DFT results

compound	space group	case	method	remark	result
amorphous In-Ga-Zn-O (In:Ga:Zn = 1:1:4)	-	Zn atom (bonded to 4 O; 3.25 Å from the defect) at interstitial H (charge +1; as a hydroxyl; nearest metals Zn at 2.4 Å, In at 2.5 Å, Zn at 2.5 Å, In at 2.6 Å and Zn at 2.7 Å)	r2SCAN meta-GGA	such values missed their lab check; a learned potential made the glass; includes a lasting rearrangement of the glass	QCC C_Q for Zn-67 36.6 MHz; quadrupole asymmetry parameter η 0.39
rutile TiO₂ codoped with 1 Nd_Ti and 1 Ta_Ti per 8 f.u.	-	lowest arrangement found, stress-free, space group P1, the ideal rutile cell's axes a ≤ b	DFT-LDA	the same calculation in r2SCAN+rVV10 missed its lab check; functionals give different forms of the rutile cell; the cell is polar, so this may be a frozen ferroelectric's response; undoped rutile TiO2 comes out much too soft	soft-mode dielectric strength normalised to the sum over all polar phonons (E ∥ a) 0.28
4H-SiC	P63mc	Si on C's site next to interstitial O, on the hexagonal site of C, net spin 1 μB at charge -1 and 0 μB at charge -2	HSE06 hybrid DFT	one charge is never the lowest (negative U)	(−/2−) thermodynamic transition level above the valence band edge 2.36 eV; (−/2−) thermodynamic transition level below the conduction band edge 0.78 eV
bare rutile SnO₂(110)	-	ordered monolayer of the sulfonic acid C12H26O3S (R-SO3H → RSO3* + H*, R = dodecyl, H* on a surface anion), 3.11 molecules per nm², 2 per cell	optB88-vdW on rev-vdW-DF2 geometries	not checked against measurements; sensitive to the slab's thickness	ΔE_rxn per molecule (vs uncoated surface + gas, negative if favourable) -4.10 eV
pristine Pt(111)	-	C atom (bonded to 3 F and C; C-F 1.33 to 1.35 Å, C-C 1.53 Å) of intact adsorbed hexafluoroacetylacetone (enol), coverage 0.94 per nm²	r²SCAN ΔSCF on r²SCAN+rVV10 geometries	its lab check passed, but had no case like this	C 1s core-level binding energy (CLBE, Fermi-level reference, aligned to one measured peak) 290.89 eV
alpha-Al₂O₃	-	Hf on the Al site next to a vacant Al site (HfAl–VAl), charge -3, spin 1/2, about C1 symmetry, nucleus: Al with 6 O at 1.86 to 1.95 Å, part of the defect, 3.58 Å from the atom with the most spin	HSE06 hybrid DFT	the sign means little, as η is near 1	quadrupole coupling constant CQ(²⁷Al) 5.14 MHz; η 0.99
TiAl	P4/mmm, tetragonal	substrate-free layer, 1.39 nm thick, parallel to the (111) plane, indices of the four-atom cell, 6 atomic layers	PBEsol on rescaled r²SCAN geometries	this method missed its lab check on elements' work functions	Φ 4.39 eV
the gas-phase dissociative ionization e⁻ + BMe3(NHMe2) → BMe3⁺ + HNMe2 + 2 e⁻	-	-	ωB97M-V//ωB97X-D3(BJ)	not checked against measurements	thermodynamic threshold (T = 0 K) 10.52 eV
rhombohedral perovskite LaAlO₃	-	Ti on the Al site (TiAl), net spin 0 μB at charge +1 and 1 μB at charge 0	r2SCAN meta-GGA	such energies were too low in their lab check	vertical optical transition energy for electron ionization at q = 0 1.78 eV; vertical emission energy for radiative capture of a hole by the defect in charge state 0 2.61 eV; optical ionization energy (vertical) for hole detrapping from charge +1 4.39 eV
amorphous In-Ga-Zn-O (In:Ga:Zn = 3:1:1)	-	O atom (bonded to 2 In and 1 Zn; 3.51 Å from the defect) at an O vacancy (charge 0; the missing O was bonded to 4 In; nearest metals In at 1.8 Å, In at 1.9 Å, In at 2.3 Å, In at 2.8 Å and Zn at 3.8 Å)	r2SCAN meta-GGA	not checked against measurements; a learned potential made the glass; the structure isn't a minimum in HSE06; includes a lasting rearrangement of the glass; with the core hole its sign may differ	initial-state O 1s core-level binding energy shift relative to the O average in the defect-free film -0.11 eV; ΔEB(O 1s, initial state) with respect to the same site in the defect-free cell 0.07 eV
substitutional Cl at the O site in a-InGaZnO with In:Ga:Zn = 5:1:6	-	at an O site originally bonded to Ga at 1.87 Å, Zn at 2.02 Å, Zn at 2.10 Å, Zn at 2.14 Å	HSE06 hybrid DFT	a learned potential made the glass; not checked against measurements; one site in one model; one of its charges may have a lower form; may include the glass's own relaxation; includes a lasting rearrangement of the glass	(+/−) thermodynamic transition level below the conduction band edge -1.07 eV
amorphous CaMgSi2O6	-	reaction Ca-O + NH3 → Ca-NH2 + H-O of one molecule with one Ca-O bond, at one 2.41 Å bond picked as typical, with the attacked Ca bonded to 7 O, and the leaving O to 1 Si and 3 Ca at angles of 98°, 101° and 161° to the bond	PBE0-D3(BJ) on r²SCAN+rVV10 geometries	a learned potential made the glass; the attacked bond doesn't fully break	calculated supercell bandgap at the Γ point in the transition state 5.42 eV; calculated Γ–Γ gap of the periodic cell in the product configuration 5.40 eV